InBi [P4/nmm] by DFT (LDA) (remark: doubtful: it includes the strain energy of another functional's geometry) → formation energy 0.0 eV per atom
niobium tungsten selenide NbWSe4 [Pmn21, no. 31], free-standing 2D crystal, 1 ML by PBE+D3(BJ) → formation energy -0.5 eV per atom
CrMo3FeCoB4 [Pm, no. 6] by DFT-PBE → formation energy -0.4 eV per atom
Ga2AlP2As [Imm2, no. 44] by DFT-PBEsol → formation energy -0.4 eV per atom
PbSO3 [Pnma] by MS2 (remark: doubtful: it includes the strain energy of another functional's geometry) → formation energy -1.2 eV per atom; vs measured: formation enthalpy = -657 kJ/mol (298.15 K)
Ga2Al3As4Sb [R3m, no. 160] by DFT (r2SCAN) (remark: doubtful: it includes the strain energy of another functional's geometry) → formation energy -0.5 eV per atom
cesium rubidium oxide Cs3Rb5O4 [Cm, no. 8] by rVV10 (remark: doubtful: it includes the strain energy of another functional's geometry) → formation energy -1.1 eV per atom
epsilon-Ag3Sn [Pmmn] by DFT-PBEsol → formation energy -0.1 eV per atom; vs measured: formation enthalpy = -16.8 kJ/mol (298 K)
scandium indium oxide ScInO3 [R3c, no. 161] by DFT-PBE (remark: doubtful: it includes the strain energy of another functional's geometry) → formation energy -2.5 eV per atom
lanthanum indium gallium oxide La2InGaO6 [R-3, no. 148] by PBE+D3 (remark: doubtful: it includes the strain energy of another functional's geometry) → formation energy -2.6 eV per atom
hafnium vanadium selenide Hf2VSe6, free-standing 2D crystal by MS2 (remark: doubtful: it includes the strain energy of another functional's geometry) → formation energy -1.1 eV per atom
Ni2GeSi [P21, no. 4] by DFT-PBE → formation energy -0.3 eV per atom
nickel boride Ni2B [I4/mcm, no. 140] by DFT-PBE (remark: doubtful: it includes the strain energy of another functional's geometry) → formation energy -0.3 eV per atom; vs measured: formation enthalpy = -63.8 kJ/mol (tetragonal, 298 K)
NdYTa2O8 [P2] by SevenNet-l3i5 (machine-learned potential) → formation energy -3.2 eV per atom
CuInTe2 [I-42d] by RPBE → formation energy -0.3 eV per atom; vs measured: formation enthalpy = -107.1 kJ/mol
HfNbN2 [P-6m2] by PET-MAD-S 1.6 (machine-learned potential) → formation energy -1.6 eV per atom
cobalt gold silicide CoAuSi2 [Pmn21, no. 31] by SevenNet-0 (machine-learned potential) (remark: doubtful: it relaxed to a cell whose proportions differ from the given one's by over 8%) → formation energy -0.2 eV per atom
tantalum vanadium boride Ta2VB6 [R-3m, no. 166] by DFT (r2SCAN) → formation energy -0.7 eV per atom
ZrO2 [P42/nmc] by DFT-PBE → formation energy -3.4 eV per atom; vs measured: ZrO2 (baddeleyite, P21/c): formation enthalpy = -258.2 kcal/mol
Ta5Nb intermetallic [P2/m, no. 10] by PET-OMAD-S (machine-learned potential) → formation energy 0.0 eV per atom
Cd2SSe [P3m1, no. 156] by DFT-PBE → formation energy -0.6 eV per atom
Pb2TeSe, sheet by DFT-PBEsol → formation energy -0.3 eV per atom
Ge2TeSe [R3m, no. 160] by DFT-PBE (remark: doubtful: it includes the strain energy of another functional's geometry) → formation energy -0.2 eV per atom
Na2AlGaSi4O12 [C2, no. 5] by PBEsol+D3(BJ) (remark: doubtful: it includes the strain energy of another functional's geometry) → formation energy -2.7 eV per atom
Ta6C2N [P312] by DFT-PBE → formation energy -0.7 eV per atom
Hg4ZnSeTe4 [R3m, no. 160] by DFT (LDA) (remark: doubtful: it includes the strain energy of another functional's geometry) → formation energy -0.2 eV per atom
HfZrSeS5, sheet by DFT (LDA) → formation energy -1.3 eV per atom
GeSn2N4 [I-42d, no. 122] by DFT-PBE (remark: doubtful: it includes the strain energy of another functional's geometry) → formation energy 0.3 eV per atom
TiWAlC [P-3m1] by DFT-PBE (remark: doubtful: it includes the strain energy of another functional's geometry) → formation energy -0.4 eV per atom
titanium molybdenum nitride TiMoN2 [P-3m1, no. 164] by DFT-PBE → formation energy -1.0 eV per atom
tantalum niobium carbide Ta2NbC3 [P-3m1, no. 164] by DFT-PBEsol (remark: doubtful: it includes the strain energy of another functional's geometry) → formation energy -0.7 eV per atom
InAl2GaO6 [R3] by DFT-PBE (remark: doubtful: it includes the strain energy of another functional's geometry) → formation energy -2.2 eV per atom